DFT results

* Te(SiMe3)2 adsorbed on α-cristobalite SiO2(101) with 4.9 single silanols per nm², not dissociated, surface concentration 0.61E14 cm-2: rev-vdW-DF2//r2SCAN+rVV10 (remark: the same calculation in r2SCAN+rVV10 missed its lab check) adsorption energy, negative when adsorption is favourable -0.77 eV
* atomic H adsorbed on Si(111), with one F on each top Si atom, surface coverage 0.87 /nm²: rev-vdW-DF2//r2SCAN+rVV10 (remark: not checked against measurements; an idealized termination; a bond of the surface opens) adsorption energy, negative when adsorption is favourable -1.08 eV, adsorption energy referenced to half a gas-phase H2 molecule 1.35 eV
* Mo(C6H6)2 adsorbed on hydroxylated α-Al2O3(0001), with 15.3 bridging OH per nm², coverage 0.73 per nm², intact: RPBE-D3//r2SCAN+rVV10 (remark: not checked against measurements) adsorption energy, negative when adsorption is favourable -0.87 eV
* AlMe2Cl adsorbed on hydroxylated monoclinic HfO2(001), with 7.6 bridging OH per nm², not dissociated, surface concentration 0.95E14 cm-2: ωB97M-V//r2SCAN+rVV10 (remark: not checked against measurements; counts from the monomer, though the vapour can be largely dimers) adsorption energy, negative when adsorption is favourable -2.32 eV
* Hf(NEtMe)4 adsorbed on bare Ru(0001), not dissociated, surface concentration 0.63E14 cm-2: rev-vdW-DF2 (remark: the same calculation in r2SCAN+rVV10 missed its lab check) adsorption energy, negative when adsorption is favourable -3.34 eV